- orthorhombic DyIrSi in Pnma: r2SCAN meta-GGA imaginary part of the interband dielectric function at 3 eV 13, imaginary part of the interband dielectric function at 5 eV 9.1
- tetragonal Ca$_{2}$Ir$_{4}$ZnP$_{3}$ in P$\bar{4}$m2: r2SCAN meta-GGA average volume of calcium atoms by Bader partitioning 12.2 Å³, average volume of iridium atoms by Bader partitioning 20.4 Å³, average volume of zinc atoms by Bader partitioning 11.7 Å³, average volume of phosphorus atoms by Bader partitioning 15.1 Å³
- rhombohedral SrCa$_{2}$Zn$_{2}$In$_{2}$ in R$\bar{3}$m: r2SCAN meta-GGA average volume of strontium atoms by Bader partitioning 22.2 Å³, average volume of calcium atoms by Bader partitioning 17.4 Å³, average volume of zinc atoms by Bader partitioning 28.1 Å³, average volume of indium atoms by Bader partitioning 42.6 Å³
- tetragonal FrGdS$_{4}$ in P4/nbm: r²SCAN+rVV10 shifted to the HSE06 gap static index of refraction (electronic only) 2.35, electronic dielectric constant 5.52, refractive index at 589 nm 2.48, Δn (long-wavelength limit) 0.268, 589 nm birefringence 0.321, optical absorption edge at 1 μm⁻¹ (direct transitions only) 2.88 eV
- Nb6MnRh in I4/mmm: r2SCAN meta-GGA average volume of niobium atoms by Bader partitioning 16.6 Å³, average volume of manganese atoms by Bader partitioning 14.9 Å³, average volume of rhodium atoms by Bader partitioning 20.7 Å³
- tetragonal Ti$_{4}$Pt$_{5}$Zn in P4/mmm: r2SCAN meta-GGA zinc electric field gradient (V$_{zz}$) -0.55 ×10²¹ V/m², η$_{Q}$(Zn) 0.00, magnitude of the Zn quadrupole coupling constant 1.61 MHz, highest NQR transition frequency for Zn 0.484 MHz
- cubic Ca$_{6}$PuO$_{8}$ in Fm$\bar{3}$m: r2SCAN meta-GGA Pu-projected spin moment magnitude from a calculation with spin-orbit coupling 3.40 Bohr magnetons, net spin magnetisation including spin-orbit coupling 3.86 μB per formula unit
- monoclinic AgGeTe$_{3}$ in Cc: r²SCAN+rVV10 electron effective mass along a direction 17° from [101] 0.39 m₀, electron effective mass along a direction 17° from [10$\bar{1}$] 0.80 m₀, electron m* (∥ b) 0.92 m₀
- orthorhombic Zn$_{2}$TiON$_{2}$ in Cmc2$_{1}$: r2SCAN meta-GGA volume 12 Å³/atom
- orthorhombic MoCr$_{2}$Si in Ama2: r2SCAN meta-GGA magnetic moment 0.0 μB per atom
- monoclinic Cu$_{2}$Au$_{8}$Ga in C2/m: r2SCAN meta-GGA L* value 84, CIE a* 3, CIE 1976 b* coordinate 13, CIELAB chroma C* 13
- rhombohedral Mg$_{2}$Pd$_{4}$AuBi in R$\bar{3}$m: r2SCAN meta-GGA unscreened plasma energy of the conduction electrons 4.96 eV, minimum unscreened ħω_p over polarizations 4.02 eV, plasmonic FOM (−Re ε/Im ε) at 633 nm 0.39, solar energy absorption of an opaque layer 37 %, daylight transmittance of a 10 nm film 34 %, bandwidth of hyperbolic dispersion 0.00 eV